Simulation summary

* Al6 Nb1 Ti5 (Immm), O_i⁰ defect, 36-atom cell: DFT-r2SCAN largest atomic shift in the host crystal 0.242 angstrom